Computed values

1. tetragonal Cd<sub>4</sub>ZnSeTe<sub>4</sub> (space group I-4m2, No. 119): PET-MAD-S 1.6+D3(BJ) (machine-learned potential) C<sub>44</sub> 20.69 GPa, Hill-averaged Poisson ratio 0.344, longitudinal sound speed in the polycrystalline material 3.321 km s⁻¹, polycrystalline shear wave velocity 1.620 km s⁻¹, θ<sub>D</sub> from the mean sound velocity 170.8 K
2. tetragonal HfTaFe<sub>2</sub>Ga<sub>10</sub> (space group I4/mmm, No. 139): r²SCAN ΔE<sub>f</sub> -0.16 eV per atom
3. Ni3InAl2 (space group P4/mmm): PET-OMat-S (machine-learned potential) ΔE<sub>f</sub> -0.46 eV per atom
4. cubic TiFe<sub>2</sub>Ga (space group Fm-3m, No. 225), neutral gallium-on-titanium antisite (Ga<sub>Ti</sub>), 32-atom cell, μ<sub>i</sub> = μ<sub>i</sub>(pure element): PET-OMat-S (machine-learned potential) defect formation enthalpy ΔH<sub>f</sub> 1.00 eV
5. Mo2CrIr5 (space group Amm2), neutral Cr-on-Mo antisite (next to 2 Cr, 8 Ir and 2 Mo), 32-atom cell: HSE near-Fermi-level density of states (DOS, window half-width ≈ 0.4 eV) 0.491 states/eV per atom
6. PdZn8 (space group I4/mmm), Mg substituting for Zn (next to 2 Pd and 10 Zn), 1 in 24: GGA-PBEsol near-Fermi-level density of states (DOS, window half-width ≈ 0.4 eV) 0.274 states/eV per atom
7. orthorhombic EuIrPt (space group Imma, No. 74): GGA-PBEsol net spin moment 2.21 μB per atom
8. K2MgGeS4 (space group C2), In substituting for Ge, 1 in 4: GGA-PBEsol (remark: doubtful: the moment doesn't fit the electron count, so bands are partly filled on this k-mesh) calculated maximum bandgap in the neighbourhood of the Fermi energy 2.614 eV, calculated HOMO-LUMO energy gap ΔE<sub>HL</sub> 0.000 eV
9. monoclinic In<sub>3</sub>GaSe<sub>4</sub> (space group Cm, No. 8): AK13 calculated energy band gap 1.43 eV
10. tetragonal CdZnSi<sub>2</sub>As<sub>4</sub> (space group I-4, No. 82): DFT-LDA cell volume per atom 22.3 Å³ per atom
11. rhombohedral Pd<sub>5</sub>Ni (space group R32, No. 155), (10-10)-oriented surface, t<sub>film</sub> = 4.0 Å: GGA-PBEsol net spin moment 0.51 μB per atom
12. tetragonal PtZn<sub>3</sub> (space group I4/mmm, No. 139), (100)-oriented surface, t<sub>film</sub> = 3.8 Å: HSE vacuum work function 4.03 eV
13. ZnGeO3 (space group Pnma), (100) surface, 10.1 Å film: vdW-DF-C09 (remark: doubtful: it includes the strain energy of another functional's geometry) surface energy γ 1.61 J/m^2
14. rhombohedral HgZn<sub>4</sub>S<sub>3</sub>Te<sub>2</sub> (space group R3m, No. 160): GGA-PBEsol Hill shear modulus 23.81 GPa, Young's modulus (Voigt–Reuss–Hill average) 63.07 GPa, C<sub>11</sub> 92.10 GPa, C<sub>12</sub> 45.38 GPa, C<sub>13</sub> 38.68 GPa, C<sub>33</sub> 110.8 GPa
15. orthorhombic MnFe<sub>3</sub>Co<sub>3</sub> (space group Fmm2, No. 42), iron-site platinum (Pt<sub>Fe</sub>) (site 1 of 3), with 16.7% platinum: PBEsol+DMFT max. long-lived d moment (PM state) 2.213 Bohr magnetons, largest instantaneous d-shell moment m<sub>inst</sub> 2.746 Bohr magnetons
16. Heusler LiNi<sub>2</sub>Ge (space group Fm-3m, No. 225), nickel-site copper (Cu<sub>Ni</sub>), 1/16 substitution: GGA-PBEsol near-Fermi-level density of states (DOS, window half-width ≈ 0.4 eV) 0.564 states/eV per atom